With PBEsol, we obtain for the (0001) surface of In2Sn7 in P-31m (8.6 Å film) a specific surface energy of 0.41 J m-2.
Calculations on the (10$\bar{1}$0) RuTiP surface in #189 (16.1 Å film) with HSE06 (remark: doubtful: it includes the strain energy of another functional's geometry) yield a specific surface energy of 2.70 J m-2.
Calculations on the (11$\bar{2}$0) VWZr$_{2}$C$_{4}$ surface in #160 (4.7 Å film) with r2SCAN yield a specific surface energy of 3.07 J m-2.
Calculations on the (001) Sr$_{5}$O$_{4}$ surface in #87 (10.4 Å film) with r2SCAN+D3(BJ)-ATM yield a specific surface energy of 0.51 J m-2.
Calculations on the (101) Pd$_{4}$BaGe$_{4}$ surface in #87 (8.3 Å film) with PBEsol yield a specific surface energy of 0.92 J m-2.
Calculations on the (100) Al$_{2}$AgTi surface in #119 (9.7 Å film) with PBEsol+SOC yield a specific surface energy of 1.79 J m-2.
Calculations on the (11$\bar{2}$0) 15R-ZnS surface (3.8 Å film) with LDA (remark: doubtful: it includes the strain energy of another functional's geometry) yield a specific surface energy of 0.52 J m-2.
With LDA, we obtain for the (100) Pt$_{2}$BaAs$_{2}$ surface in #139 (4.5 Å film) (remark: doubtful: it includes the strain energy of another functional's geometry) a specific surface energy of 1.18 J m-2.